Calculated properties

| crystal | case | theory | product-state bond length of the newly formed Cl–As bond [Å] | product-state bond length of the newly formed H–As bond [Å] |
|---|---|---|---|---|
| bare GaAs(001)-β2(2×4) | reaction HCl(g) → Cl* + H* (dissociative adsorption) at the two atoms of one dimer (bare As and bare As), the dimer is a top one, 2.55 nm² cell | r2SCAN+rVV10 | 2.34 | 1.51 |